MnCoFe2 [P4/mmm] (-0.75% uniaxial strain along [001]) was studied in rSCAN, where its mean density of states in a window of roughly ±0.2 eV centred on E_F equals 0.492 states/eV per atom, its Fermi velocity averaged over the Fermi surface equals 2.713 10⁵ m/s, its near-E_F spin polarization equals 63.89 % and its highest spin moment of any atom equals 2.754 Bohr magnetons.
FeCo4Sn5 [P4/mmm] was studied in MGGAC, where its mean density of states in a window of roughly ±0.2 eV centred on E_F equals 0.291 states/eV per atom, its near-E_F spin polarization equals -7.04 % and its highest spin moment of any atom equals 1.339 Bohr magnetons.
Within HSE06, HfZrSnTe6 [P3m1] (+1.6% biaxial strain in the (11-20) plane, other dimensions held) is found to have a mean density of states in a window of roughly ±0.2 eV centred on E_F of 0.098 states/eV per atom.
Within mBEEF, rhombohedral Tl4Rh3 [R-3m, rhombohedral] is found to have a mean density of states in a window of roughly ±0.2 eV centred on E_F of 0.681 states/eV per atom.